Relaxed structures from a DFT study of a neutral Ga atom on Si's site in clean Si(001)-2×1, strained by +1.5% in its plane

They can include metastable forms and reference structures, such as a clean host or a free molecule. Learned potentials proposed many of the starting structures, and made any amorphous part.

A slab (GaH32Si223, net moment 1 μB), relaxed in r2SCAN+rVV10 with the first 64 atoms held:
256
Lattice="15.6054 0 0 0 15.6054 0 0 0 30" pbc="T T F"
H 1.144 1.951 6
H 2.758 1.951 6
H 5.045 1.951 6
H 6.659 1.951 6
H 8.946 1.951 6
H 10.56 1.951 6
H 12.848 1.951 6
H 14.462 1.951 6
H 1.144 5.852 6
H 2.758 5.852 6
H 5.045 5.852 6
H 6.659 5.852 6
H 8.946 5.852 6
H 10.56 5.852 6
H 12.848 5.852 6
H 14.462 5.852 6
H 1.144 9.753 6
H 2.758 9.753 6
H 5.045 9.753 6
H 6.659 9.753 6
H 8.946 9.753 6
H 10.56 9.753 6
H 12.848 9.753 6
H 14.462 9.753 6
H 1.144 13.655 6
H 2.758 13.655 6
H 5.045 13.655 6
H 6.659 13.655 6
H 8.946 13.655 6
H 10.56 13.655 6
H 12.848 13.655 6
H 14.462 13.655 6
Si 0 1.951 6.955
Si 3.901 1.951 6.955
Si 7.803 1.951 6.955
Si 11.704 1.951 6.955
Si 0 5.852 6.955
Si 3.901 5.852 6.955
Si 7.803 5.852 6.955
Si 11.704 5.852 6.955
Si 0 9.753 6.955
Si 3.901 9.753 6.955
Si 7.803 9.753 6.955
Si 11.704 9.753 6.955
Si 0 13.655 6.955
Si 3.901 13.655 6.955
Si 7.803 13.655 6.955
Si 11.704 13.655 6.955
Si 0 0 8.3
Si 3.901 0 8.3
Si 7.803 0 8.3
Si 11.704 0 8.3
Si 0 3.901 8.3
Si 3.901 3.901 8.3
Si 7.803 3.901 8.3
Si 11.704 3.901 8.3
Si 0 7.803 8.3
Si 3.901 7.803 8.3
Si 7.803 7.803 8.3
Si 11.704 7.803 8.3
Si 0 11.704 8.3
Si 3.901 11.704 8.3
Si 7.803 11.704 8.3
Si 11.704 11.704 8.3
Si 1.951 0 9.639
Si 5.852 0 9.646
Si 9.753 0 9.638
Si 13.654 0 9.646
Si 1.951 3.902 9.639
Si 5.852 3.902 9.646
Si 9.754 3.902 9.638
Si 13.654 3.902 9.646
Si 1.951 7.802 9.639
Si 5.852 7.802 9.646
Si 9.753 7.802 9.638
Si 13.654 7.803 9.646
Si 1.951 11.704 9.639
Si 5.852 11.704 9.646
Si 9.754 11.704 9.639
Si 13.654 11.704 9.646
Si 1.951 1.951 10.979
Si 5.853 1.951 10.992
Si 9.753 1.951 10.978
Si 13.654 1.951 10.992
Si 1.951 5.852 10.98
Si 5.853 5.852 10.993
Si 9.753 5.852 10.979
Si 13.654 5.852 10.993
Si 1.952 9.753 10.979
Si 5.853 9.753 10.992
Si 9.753 9.753 10.978
Si 13.654 9.753 10.993
Si 1.951 13.655 10.981
Si 5.853 13.655 10.993
Si 9.753 13.655 10.978
Si 13.653 13.655 10.992
Si 0.007 1.952 12.328
Si 3.895 1.952 12.328
Si 7.812 1.952 12.329
Si 11.694 1.952 12.329
Si 0.007 5.851 12.329
Si 3.894 5.853 12.329
Si 7.811 5.852 12.33
Si 11.694 5.853 12.329
Si 0.008 9.752 12.328
Si 3.895 9.752 12.329
Si 7.812 9.752 12.329
Si 11.694 9.752 12.329
Si 0.006 13.654 12.328
Si 3.896 13.655 12.331
Si 7.812 13.654 12.33
Si 11.694 13.655 12.329
Si 0.013 0 13.669
Si 3.897 0.003 13.673
Si 7.82 0.001 13.672
Si 11.693 0.001 13.673
Si 0.007 3.901 13.673
Si 3.888 3.902 13.673
Si 7.812 3.902 13.675
Si 11.686 3.902 13.673
Si 0.015 7.802 13.672
Si 3.895 7.803 13.674
Si 7.82 7.802 13.674
Si 11.694 7.802 13.675
Si 0.007 11.702 13.671
Si 3.889 11.702 13.672
Si 7.812 11.702 13.673
Si 11.685 11.703 13.672
Si 1.954 0.001 15.035
Si 5.862 0.005 14.992
Si 9.756 0.003 15.045
Si 13.657 0.001 14.987
Si 1.947 3.902 15.04
Si 5.848 3.903 14.993
Si 9.749 3.903 15.047
Si 13.647 3.901 14.989
Si 1.955 7.803 15.04
Si 5.86 7.802 14.992
Si 9.757 7.801 15.047
Si 13.659 7.801 14.989
Si 1.947 11.705 15.037
Si 5.85 11.701 14.992
Si 9.748 11.701 15.046
Si 13.647 11.7 14.987
Si 5.857 1.955 16.328
Si 13.648 1.951 16.323
Si 5.855 5.853 16.328
Si 13.652 5.851 16.322
Si 5.857 9.75 16.327
Si 13.648 9.75 16.323
Si 5.855 13.656 16.319
Si 13.657 13.652 16.314
Si 1.949 1.949 16.39
Si 9.751 1.953 16.405
Si 1.951 5.853 16.395
Si 9.752 5.852 16.405
Si 1.948 9.756 16.392
Si 9.752 9.75 16.405
Si 1.955 13.658 16.388
Si 9.753 13.654 16.396
Si 3.938 1.949 17.696
Si 7.766 1.963 17.719
Si 11.74 1.952 17.712
Si 15.563 1.95 17.695
Si 3.94 5.855 17.703
Si 7.763 5.851 17.716
Si 11.745 5.85 17.709
Si 15.565 5.85 17.699
Si 7.765 9.744 17.719
Si 11.74 9.741 17.714
Si 3.939 9.758 17.696
Si 15.562 9.755 17.696
Si 3.944 13.663 17.698
Si 7.763 13.656 17.703
Si 11.748 13.651 17.694
Si 15.571 13.655 17.69
Si 3.941 0.005 19.049
Si 7.721 0.001 19.046
Si 3.979 3.897 19.034
Si 15.571 3.898 19.041
Si 3.928 7.813 19.041
Si 15.515 7.804 19.035
Si 3.984 11.712 19.033
Si 7.769 11.705 19.049
Si 11.791 11.702 19.039
Si 15.58 11.709 19.036
Si 11.744 15.595 19.043
Si 15.53 15.603 19.031
Si 7.771 3.913 19.079
Si 11.779 3.906 19.058
Si 7.722 7.792 19.071
Si 11.723 7.79 19.068
Si 1.921 0.004 20.258
Si 1.98 3.901 20.257
Si 9.793 3.912 20.305
Si 1.908 7.81 20.253
Si 9.715 7.75 20.313
Si 1.988 11.71 20.258
Si 9.79 11.701 20.259
Si 9.727 15.59 20.255
Si 5.828 0.014 20.517
Si 5.858 3.907 20.51
Si 13.688 3.897 20.508
Si 5.805 7.797 20.512
Si 13.626 7.798 20.511
Si 5.875 11.719 20.503
Si 13.695 11.713 20.494
Si 13.639 15.598 20.495
Si 9.763 1.93 21.563
Si 1.958 1.953 21.576
Si 1.914 5.857 21.56
Si 9.779 9.736 21.564
Si 1.952 9.759 21.57
Si 9.76 13.644 21.584
Si 1.956 13.659 21.571
Si 9.75 5.833 21.705
Si 13.675 1.936 21.885
Si 5.87 1.964 21.914
Si 13.676 5.845 21.905
Si 5.762 5.851 21.894
Si 5.829 9.766 21.883
Si 13.68 9.767 21.878
Si 5.854 13.665 21.903
Si 13.669 13.657 21.894
Si 0.129 1.841 23.112
Si 7.963 1.874 23.108
Si 11.609 2.018 23.089
Si 3.789 2.058 23.118
Si 3.718 5.748 23.091
Si 0.119 5.956 23.116
Si 0.127 9.658 23.111
Si 7.914 9.8 23.069
Si 3.772 9.862 23.119
Si 11.619 9.874 23.081
Si 3.782 13.56 23.115
Si 11.602 13.552 23.113
Si 0.131 13.761 23.112
Si 7.918 13.812 23.135
Si 11.651 5.718 23.162
Ga 7.717 5.879 23.276
Si 2.905 0.007 23.845
Si 0.993 3.897 23.842
Si 2.882 7.808 23.838
Si 1.006 11.709 23.841
Si 8.852 11.801 23.828
Si 10.709 15.595 23.838
Si 8.812 3.904 23.927
Si 10.906 7.807 23.896
Si 8.634 7.868 24.167
Si 0.68 -0.001 24.533
Si 8.484 0.037 24.545
Si 11.076 3.843 24.509
Si 3.214 3.907 24.52
Si 0.66 7.81 24.528
Si 3.23 11.712 24.532
Si 11.074 11.706 24.534

A slab (GaH32Si223, net moment 1 μB), relaxed in r2SCAN+rVV10 with the first 64 atoms held:
256
Lattice="15.6054 0 0 0 15.6054 0 0 0 30" pbc="T T F"
H 1.144 1.951 6
H 2.758 1.951 6
H 5.045 1.951 6
H 6.659 1.951 6
H 8.946 1.951 6
H 10.56 1.951 6
H 12.848 1.951 6
H 14.462 1.951 6
H 1.144 5.852 6
H 2.758 5.852 6
H 5.045 5.852 6
H 6.659 5.852 6
H 8.946 5.852 6
H 10.56 5.852 6
H 12.848 5.852 6
H 14.462 5.852 6
H 1.144 9.753 6
H 2.758 9.753 6
H 5.045 9.753 6
H 6.659 9.753 6
H 8.946 9.753 6
H 10.56 9.753 6
H 12.848 9.753 6
H 14.462 9.753 6
H 1.144 13.655 6
H 2.758 13.655 6
H 5.045 13.655 6
H 6.659 13.655 6
H 8.946 13.655 6
H 10.56 13.655 6
H 12.848 13.655 6
H 14.462 13.655 6
Si 0 1.951 6.955
Si 3.901 1.951 6.955
Si 7.803 1.951 6.955
Si 11.704 1.951 6.955
Si 0 5.852 6.955
Si 3.901 5.852 6.955
Si 7.803 5.852 6.955
Si 11.704 5.852 6.955
Si 0 9.753 6.955
Si 3.901 9.753 6.955
Si 7.803 9.753 6.955
Si 11.704 9.753 6.955
Si 0 13.655 6.955
Si 3.901 13.655 6.955
Si 7.803 13.655 6.955
Si 11.704 13.655 6.955
Si 0 0 8.3
Si 3.901 0 8.3
Si 7.803 0 8.3
Si 11.704 0 8.3
Si 0 3.901 8.3
Si 3.901 3.901 8.3
Si 7.803 3.901 8.3
Si 11.704 3.901 8.3
Si 0 7.803 8.3
Si 3.901 7.803 8.3
Si 7.803 7.803 8.3
Si 11.704 7.803 8.3
Si 0 11.704 8.3
Si 3.901 11.704 8.3
Si 7.803 11.704 8.3
Si 11.704 11.704 8.3
Si 1.951 0 9.639
Si 5.852 0 9.646
Si 9.754 0 9.638
Si 13.654 0 9.646
Si 1.951 3.902 9.639
Si 5.852 3.901 9.646
Si 9.753 3.902 9.638
Si 13.654 3.901 9.646
Si 1.951 7.802 9.639
Si 5.852 7.802 9.646
Si 9.754 7.802 9.639
Si 13.654 7.802 9.646
Si 1.95 11.705 9.641
Si 5.852 11.704 9.647
Si 9.753 11.704 9.639
Si 13.654 11.704 9.646
Si 1.952 1.951 10.978
Si 5.853 1.951 10.991
Si 9.753 1.951 10.978
Si 13.653 1.951 10.991
Si 1.951 5.852 10.98
Si 5.853 5.851 10.993
Si 9.753 5.852 10.979
Si 13.654 5.851 10.993
Si 1.951 9.753 10.979
Si 5.853 9.753 10.992
Si 9.753 9.753 10.978
Si 13.654 9.753 10.992
Si 1.951 13.657 10.982
Si 5.853 13.655 10.993
Si 9.753 13.655 10.979
Si 13.653 13.655 10.993
Si 0.008 1.951 12.325
Si 3.895 1.952 12.327
Si 7.812 1.951 12.328
Si 11.694 1.952 12.328
Si 0.007 5.851 12.329
Si 3.894 5.851 12.33
Si 7.812 5.851 12.33
Si 11.694 5.851 12.329
Si 0.008 9.751 12.328
Si 3.894 9.752 12.329
Si 7.812 9.751 12.33
Si 11.695 9.753 12.329
Si 0.005 13.658 12.329
Si 3.896 13.656 12.331
Si 7.812 13.656 12.331
Si 11.694 13.656 12.33
Si 0.003 0.005 13.673
Si 3.891 0.004 13.673
Si 7.813 0.002 13.674
Si 11.685 0.003 13.673
Si 0.014 3.898 13.671
Si 3.895 3.9 13.674
Si 7.82 3.9 13.674
Si 11.693 3.901 13.675
Si 0.006 7.801 13.673
Si 3.887 7.801 13.672
Si 7.812 7.801 13.675
Si 11.686 7.802 13.672
Si 0.017 11.704 13.668
Si 3.896 11.702 13.673
Si 7.82 11.703 13.672
Si 11.694 11.705 13.672
Si 5.853 0.007 14.995
Si 9.749 0.007 15.048
Si 13.642 0.014 14.993
Si 1.954 3.894 15.039
Si 5.86 3.9 14.992
Si 9.756 3.902 15.048
Si 13.658 3.901 14.99
Si 1.947 7.797 15.04
Si 5.848 7.8 14.992
Si 9.749 7.801 15.047
Si 13.646 7.803 14.99
Si 1.955 11.7 15.038
Si 5.861 11.701 14.99
Si 9.757 11.703 15.045
Si 13.661 11.709 14.984
Si 1.946 15.602 15.033
Si 5.86 1.957 16.335
Si 13.636 1.962 16.338
Si 5.853 5.849 16.325
Si 13.652 5.85 16.321
Si 5.857 9.75 16.325
Si 13.654 9.759 16.316
Si 5.856 13.655 16.318
Si 13.66 13.663 16.311
Si 1.947 1.94 16.39
Si 9.75 1.956 16.411
Si 1.95 5.844 16.393
Si 9.751 5.851 16.404
Si 1.952 9.748 16.392
Si 9.754 9.752 16.402
Si 1.956 13.652 16.388
Si 9.755 13.657 16.395
Si 3.936 1.933 17.695
Si 15.561 1.942 17.696
Si 7.769 1.966 17.731
Si 11.725 1.978 17.739
Si 3.938 5.834 17.699
Si 15.565 5.846 17.697
Si 7.761 5.851 17.713
Si 11.744 5.851 17.707
Si 3.942 9.741 17.698
Si 7.766 9.744 17.714
Si 15.565 9.75 17.694
Si 11.748 9.763 17.703
Si 3.944 13.644 17.696
Si 7.764 13.658 17.701
Si 11.752 13.669 17.69
Si 15.572 13.658 17.69
Si 11.787 0.005 19.047
Si 3.921 3.876 19.037
Si 15.515 3.89 19.031
Si 3.985 7.786 19.035
Si 11.797 7.805 19.034
Si 15.575 7.798 19.038
Si 3.939 11.693 19.039
Si 7.724 11.706 19.04
Si 11.75 11.726 19.035
Si 15.536 11.707 19.025
Si 3.987 15.589 19.041
Si 15.575 15.599 19.045
Si 7.769 -0.001 19.054
Si 7.719 3.922 19.086
Si 11.695 3.938 19.105
Si 7.772 7.793 19.066
Si 9.734 11.767 20.246
Si 9.786 0.038 20.265
Si 1.904 3.885 20.253
Si 1.984 7.795 20.255
Si 9.809 7.833 20.258
Si 1.924 11.696 20.254
Si 1.988 15.597 20.261
Si 9.683 4.021 20.379
Si 5.792 3.878 20.51
Si 13.628 3.887 20.505
Si 5.867 7.764 20.512
Si 13.69 7.792 20.503
Si 5.825 11.682 20.502
Si 13.645 11.714 20.486
Si 5.88 15.583 20.515
Si 13.688 15.597 20.507
Si 9.761 9.805 21.512
Si 1.95 1.941 21.578
Si 9.757 1.994 21.582
Si 1.919 5.838 21.557
Si 1.962 9.745 21.569
Si 1.955 13.644 21.57
Si 9.757 13.699 21.599
Si 9.752 6.023 21.751
Si 5.851 1.923 21.906
Si 13.659 1.936 21.898
Si 5.772 5.809 21.899
Si 13.701 5.831 21.894
Si 5.857 9.724 21.88
Si 13.7 9.762 21.86
Si 5.853 13.624 21.902
Si 13.666 13.645 21.901
Si 7.96 9.743 23.025
Si 11.625 9.725 23.03
Si 3.78 1.832 23.123
Si 11.588 1.827 23.102
Si 7.939 1.893 23.105
Si 0.121 2.039 23.116
Si 0.132 5.73 23.119
Si 3.723 5.933 23.086
Si 3.793 9.634 23.11
Si 0.139 9.854 23.108
Si 7.907 13.44 23.146
Si 0.132 13.541 23.112
Si 3.781 13.737 23.111
Si 11.6 13.758 23.128
Si 11.689 5.86 23.155
Ga 7.679 5.568 23.359
Si 2.881 3.878 23.845
Si 8.66 7.637 23.845
Si 1 7.793 23.835
Si 2.908 11.683 23.84
Si 10.688 11.715 23.829
Si 8.827 15.457 23.83
Si 1.005 15.594 23.844
Si 10.729 3.847 23.898
Si 10.957 7.809 24.223
Si 8.53 3.686 24.541
Si 0.66 3.881 24.54
Si 3.221 7.782 24.51
Si 8.468 11.566 24.507
Si 0.683 11.695 24.531
Si 3.23 15.586 24.527
Si 11.05 15.591 24.551

A slab (GaH32Si223, net moment 1 μB), relaxed in r2SCAN+rVV10 with the first 64 atoms held:
256
Lattice="15.6054 0 0 0 15.6054 0 0 0 30" pbc="T T F"
H 1.144 1.951 6
H 2.758 1.951 6
H 5.045 1.951 6
H 6.659 1.951 6
H 8.946 1.951 6
H 10.56 1.951 6
H 12.848 1.951 6
H 14.462 1.951 6
H 1.144 5.852 6
H 2.758 5.852 6
H 5.045 5.852 6
H 6.659 5.852 6
H 8.946 5.852 6
H 10.56 5.852 6
H 12.848 5.852 6
H 14.462 5.852 6
H 1.144 9.753 6
H 2.758 9.753 6
H 5.045 9.753 6
H 6.659 9.753 6
H 8.946 9.753 6
H 10.56 9.753 6
H 12.848 9.753 6
H 14.462 9.753 6
H 1.144 13.655 6
H 2.758 13.655 6
H 5.045 13.655 6
H 6.659 13.655 6
H 8.946 13.655 6
H 10.56 13.655 6
H 12.848 13.655 6
H 14.462 13.655 6
Si 0 1.951 6.955
Si 3.901 1.951 6.955
Si 7.803 1.951 6.955
Si 11.704 1.951 6.955
Si 0 5.852 6.955
Si 3.901 5.852 6.955
Si 7.803 5.852 6.955
Si 11.704 5.852 6.955
Si 0 9.753 6.955
Si 3.901 9.753 6.955
Si 7.803 9.753 6.955
Si 11.704 9.753 6.955
Si 0 13.655 6.955
Si 3.901 13.655 6.955
Si 7.803 13.655 6.955
Si 11.704 13.655 6.955
Si 0 0 8.3
Si 3.901 0 8.3
Si 7.803 0 8.3
Si 11.704 0 8.3
Si 0 3.901 8.3
Si 3.901 3.901 8.3
Si 7.803 3.901 8.3
Si 11.704 3.901 8.3
Si 0 7.803 8.3
Si 3.901 7.803 8.3
Si 7.803 7.803 8.3
Si 11.704 7.803 8.3
Si 0 11.704 8.3
Si 3.901 11.704 8.3
Si 7.803 11.704 8.3
Si 11.704 11.704 8.3
Si 1.951 -0.001 9.64
Si 5.852 0 9.646
Si 9.754 0 9.639
Si 13.654 0 9.646
Si 1.951 3.902 9.639
Si 5.852 3.902 9.646
Si 9.753 3.902 9.638
Si 13.654 3.902 9.646
Si 1.951 7.802 9.639
Si 5.852 7.802 9.646
Si 9.754 7.802 9.638
Si 13.654 7.802 9.646
Si 1.951 11.704 9.639
Si 5.852 11.704 9.646
Si 9.753 11.704 9.638
Si 13.654 11.704 9.646
Si 1.951 1.951 10.979
Si 5.853 1.951 10.992
Si 9.753 1.951 10.979
Si 13.654 1.951 10.993
Si 1.951 5.852 10.98
Si 5.853 5.852 10.992
Si 9.753 5.852 10.978
Si 13.654 5.852 10.993
Si 1.951 9.753 10.979
Si 5.853 9.753 10.992
Si 9.753 9.753 10.978
Si 13.653 9.753 10.992
Si 1.951 13.653 10.981
Si 5.853 13.655 10.992
Si 9.753 13.654 10.978
Si 13.652 13.655 10.992
Si 0.008 1.951 12.329
Si 3.895 1.953 12.329
Si 7.812 1.951 12.33
Si 11.695 1.952 12.33
Si 0.008 5.853 12.329
Si 3.895 5.853 12.329
Si 7.812 5.853 12.33
Si 11.695 5.852 12.33
Si 0.007 9.752 12.327
Si 3.895 9.753 12.328
Si 7.812 9.752 12.329
Si 11.694 9.753 12.329
Si 0.005 13.653 12.328
Si 3.896 13.655 12.33
Si 7.812 13.654 12.33
Si 11.693 13.654 12.33
Si 0.009 -0.002 13.67
Si 3.89 0.003 13.672
Si 7.813 0 13.673
Si 11.686 0.001 13.671
Si 0.014 3.903 13.672
Si 3.896 3.903 13.674
Si 7.82 3.902 13.673
Si 11.694 3.903 13.675
Si 0.007 7.804 13.673
Si 3.889 7.803 13.673
Si 7.812 7.802 13.675
Si 11.686 7.803 13.673
Si 0.008 11.701 13.672
Si 3.896 11.702 13.672
Si 7.819 11.702 13.672
Si 11.691 11.703 13.674
Si 1.949 0.001 15.037
Si 5.852 0.003 14.992
Si 9.749 0.002 15.046
Si 13.65 -0.002 14.984
Si 1.955 3.905 15.04
Si 5.861 3.903 14.992
Si 9.757 3.903 15.047
Si 13.659 3.904 14.991
Si 1.948 7.805 15.04
Si 5.849 7.802 14.994
Si 9.748 7.802 15.047
Si 13.647 7.803 14.989
Si 1.952 11.706 15.033
Si 5.861 11.699 14.991
Si 9.755 11.7 15.047
Si 13.651 11.697 14.994
Si 13.656 1.948 16.316
Si 5.861 1.955 16.327
Si 5.857 5.852 16.328
Si 13.652 5.856 16.323
Si 13.639 9.745 16.332
Si 5.855 9.75 16.329
Si 5.855 13.653 16.319
Si 13.655 13.653 16.316
Si 1.952 1.952 16.39
Si 9.755 1.953 16.403
Si 1.952 5.856 16.395
Si 9.753 5.853 16.406
Si 9.748 9.75 16.407
Si 1.946 9.76 16.388
Si 1.955 13.654 16.388
Si 9.753 13.653 16.397
Si 3.942 1.953 17.694
Si 7.77 1.96 17.718
Si 11.75 1.952 17.702
Si 15.567 1.952 17.694
Si 3.942 5.858 17.702
Si 7.766 5.854 17.718
Si 11.744 5.853 17.711
Si 15.565 5.858 17.699
Si 7.763 9.743 17.722
Si 11.727 9.737 17.727
Si 3.933 9.765 17.693
Si 15.561 9.757 17.694
Si 3.944 13.65 17.697
Si 7.763 13.652 17.703
Si 11.746 13.651 17.698
Si 15.571 13.657 17.69
Si 3.984 -0.001 19.029
Si 15.581 -0.001 19.034
Si 3.934 3.902 19.039
Si 11.747 3.901 19.047
Si 15.523 3.903 19.033
Si 3.968 7.821 19.03
Si 15.563 7.812 19.04
Si 7.721 11.703 19.049
Si 11.738 11.704 19.049
Si 15.53 11.71 19.031
Si 7.773 15.603 19.047
Si 11.793 15.602 19.037
Si 7.736 3.911 19.072
Si 7.761 7.793 19.081
Si 11.749 7.782 19.088
Si 3.941 11.707 19.052
Si 1.99 -0.001 20.255
Si 1.916 3.9 20.252
Si 9.75 3.902 20.289
Si 1.972 7.81 20.255
Si 1.92 11.706 20.26
Si 9.723 11.69 20.265
Si 9.793 15.579 20.26
Si 9.751 7.75 20.351
Si 5.814 3.92 20.507
Si 13.637 3.908 20.508
Si 5.846 7.821 20.505
Si 13.68 7.811 20.51
Si 5.83 11.705 20.523
Si 13.639 11.713 20.494
Si 5.875 15.602 20.494
Si 13.697 15.603 20.493
Si 9.819 1.931 21.557
Si 1.958 1.951 21.567
Si 1.915 5.854 21.558
Si 1.956 9.756 21.576
Si 9.754 9.751 21.595
Si 9.764 13.637 21.584
Si 1.958 13.657 21.572
Si 9.78 5.773 21.719
Si 13.683 1.944 21.879
Si 5.831 1.952 21.87
Si 5.751 5.878 21.877
Si 13.679 5.865 21.9
Si 5.869 9.759 21.926
Si 13.673 9.774 21.887
Si 5.856 13.666 21.904
Si 13.672 13.657 21.888
Si 7.919 1.963 23.047
Si 3.778 1.853 23.115
Si 11.627 1.864 23.089
Si 0.133 2.052 23.104
Si 0.12 5.753 23.111
Si 3.718 5.973 23.091
Si 3.783 9.658 23.119
Si 11.614 9.698 23.104
Si 0.127 9.865 23.112
Si 0.13 13.556 23.112
Si 7.93 13.572 23.123
Si 3.784 13.763 23.116
Si 11.609 13.757 23.107
Si 11.655 5.952 23.154
Si 7.948 9.913 23.156
Ga 7.685 5.964 23.276
Si 1.007 0.002 23.84
Si 2.89 3.908 23.833
Si 8.78 3.987 23.843
Si 0.994 7.811 23.842
Si 2.903 11.711 23.844
Si 10.713 11.731 23.845
Si 8.893 15.587 23.804
Si 8.871 7.904 23.892
Si 11.069 3.896 24.132
Si 3.232 0.005 24.53
Si 11.102 0.011 24.508
Si 0.668 3.9 24.52
Si 3.215 7.81 24.529
Si 11.103 7.851 24.492
Si 0.678 11.711 24.529
Si 8.489 11.757 24.563
